Computed values

We ran rev-vdW-DF2 on OsHBr2Cl4 [C2/m, #12] and found that its magnetic moment per atom is 0.4 μB/atom.